DFT results

Crystal  System  Theory  Remark  Lowest-energy charge state when the Fermi level lies at the monolayer WS2 valence-band edge [e]  Thermodynamically stable charge state q at EF = Ec of monolayer WS2 [e]
W_Hf defect near the amorphous HfO2/1L WS2 interface  interface 1, depth 2.8 Å into a-HfO2, 6 oxygen neighbors  HISS  one site in one model; shallow levels aren't counted  2  1